DFT results

CoTi intermetallic (space group Pm-3m, no. 221), C(i), under 1 bar each of CH4 and H2, if no compound forms / r²SCAN (remark: not checked against measurements; run without spin, though r2SCAN and PBEsol would make the crystal ferromagnetic; beyond the dilute limit, so only a formal value) / log10 of the carbon solubility (atoms per host atom) at 100 °C 8.8 / log10 of the carbon solubility (atoms per host atom) at 400 °C 7.2 / log10 of the carbon solubility (atoms per host atom) at 800 °C 6.7